DFT results

crystal	space group	theory	result
sodium antimony disulfide	C2/m	r2SCAN	nearest neighbours (Sb–S) 2.42 Å; nearest neighbours (Na–S) 2.81 Å
BaMg2	P63/mmc	r2SCAN	mean Bader basin volume (Ba) 34.3 Å³; mean Bader basin volume (Mg) 33.7 Å³
AgNi2VSe4	P-42m	HSE06	sizes of the largest moments within atomic spheres (Ni) 0.97 μB; sizes of the largest moments within atomic spheres (V) 0.48 μB
CsTlGeOSe2	C2/m	r2SCAN + SOC	valence spin splitting 0.00 meV; valence spin splitting coefficient α 0.00 eV Å; conduction spin splitting 0.00 meV; conduction spin splitting coefficient α 0.00 eV Å
triclinic iridium ditelluride	-	r2SCAN+rVV10	mean Bader charge (Ir) -0.41 e; mean Bader charge (Te) 0.20 e
MoSc3Na4O8	R-3m	r2SCAN+U	mean spins with what they induce (Mo) 3 μB
NpBr6Cl	C2/m	r2SCAN+rVV10	band centre from the valence band top (filled shells, Cl 3p) -2.92 eV
Al3Cu2Rh	P-3m1	r2SCAN	nearest neighbours (Cu–Al) 2.53 Å; nearest neighbours (Rh–Al) 2.57 Å
RhLa7Br12	R-3	r2SCAN+rVV10	calculated band gap 0.00 eV
AuZrHf2	P4/mmm	r2SCAN	states at the Fermi level per eV per atom of its element (Hf 5d) 0.88; states at the Fermi level per eV per atom of its element (Zr 4d) 0.44; states at the Fermi level per eV per atom of its element (Au 5d) 0.058
Ba6As2PCl3	C2/m	r2SCAN+rVV10	formation energy -2.02 eV per atom
C7H6BrN5	P-1	r2SCAN+rVV10	energy above hull 347 meV/atom; cohesive energy 4.83 eV/atom; density 1.91 g/cm³
skutterudite Ru4NdSb12	-	r2SCAN	elastic constant (C11) 205 GPa; elastic constant (C12) 53.3 GPa; elastic constant (C44) 43.1 GPa
TiLi5P3	C2/c	r2SCAN	formation energy -0.88 eV per atom
Sc2RhPt5	Pbam	r2SCAN	resistivity times mean free path along worst axis 10.7 ×10⁻¹⁶ Ω m²
AgTeOF3	P42/n	r2SCAN	nearest neighbours (Te–O) 1.92 Å; nearest neighbours (Te–F) 2.00 Å; nearest neighbours (Ag–F) 2.38 Å; nearest neighbours (Ag–O) 2.45 Å